According to DFT (PBEsol), MgHgTe$_{2}$ (space group Pmn2$_{1}$, orthorhombic) has a calculated band gap of 0.31 eV.

According to r2SCAN meta-GGA, CsCuC$_{2}$ (space group P4$_{2}$/mmc, tetragonal) (under uniaxial strain of +0.75% in the [110] direction) has a calculated minimum direct band gap of 1.811 eV.

At the PBE0 level, InAl3Sb4 (space group P3m1) (+2% biaxial strain in the (11-20) plane) shows a lowest q = 0 optical phonon frequency ν$_{opt}$ (minus sign if imaginary) of 37.04 cm^-1.

According to SevenNet-0 (machine-learned potential), MgZrPdAg (space group F-43m) has a volume of 18.4 Å³ per atom.

According to r2SCAN meta-GGA, TaWV$_{2}$Ge$_{2}$ (space group P4mm, tetragonal) has a lattice parameter a of 3.571 Å, a cell parameter along the c axis of 6.965 Å, a D$_{calc}$ of 11.44 g/cc and a ⟨d$_{NN}$⟩ of 2.564 Å.

At the DFT (PBEsol) level, BaSrCdSb$_{2}$ (space group Cmc2$_{1}$, orthorhombic) shows an E$_{f}$ of -0.90 eV/atom.

According to DFT (PBEsol), SrTaO$_{3}$ (space group Imma, orthorhombic) has an E$_{f}$ of -2.96 eV/atom.

According to rev-vdW-DF2, HfPt$_{2}$S$_{4}$Se$_{2}$ (space group P-3m1, trigonal) has a harmonic average of the effective mass of holes over crystal directions of 0.699 m_0, a G$_{H}$ of 29.62 GPa, a Young's modulus (Voigt–Reuss–Hill average) of 72.95 GPa, a stiffness matrix element C11 of 160.5 GPa and a stiffness matrix element C12 of 43.58 GPa.

According to r²SCAN+D3(BJ), CsK2YNb2O8 (space group P-3m1) has an E$_{f}$ of -2.87 eV/atom.

At the DFT (PBEsol) level, SnHfSi$_{2}$O$_{7}$ (space group C2, monoclinic) (remark: without LO-TO splitting) shows a maximum zone-center phonon frequency (no LO-TO splitting) of 991 cm^-1.

At the r²SCAN+D3(BJ) level, NaGaP$_{2}$Se$_{3}$S$_{3}$ (space group P1, triclinic) shows a volume of 22.7 Å³ per atom.

At the HSE06 hybrid DFT level, Nb2Co (space group I4/mcm) (+1.5% biaxial strain in the (110) plane) (remark: without LO-TO splitting) shows a maximum zone-center phonon frequency (no LO-TO splitting) of 299 cm^-1.

At the DFT (PBEsol) level, SnSi$_{3}$ (space group P-4m2, tetragonal) (under uniaxial strain of +1.5% in the [100] direction) (remark: doubtful: the gap is so narrow that the bands may be crossed or inverted) shows a calculated band gap of 0.11 eV.

According to HSE06 hybrid DFT, V$_{4}$TiO$_{8}$ (space group C2/m, monoclinic) (remark: not the ground state) has a total magnetic moment per atom of 0.62 μB per atom.

At the GW (G0W0@r²SCAN) level, Li$_{2}$SrS$_{2}$ (space group P-3m1, trigonal) shows a calculated minimum direct band gap of 5.717 eV.

According to r2SCAN meta-GGA, Ta$_{2}$Ag (space group I4/mmm, tetragonal) has an E$_{f}$ of 0.18 eV/atom.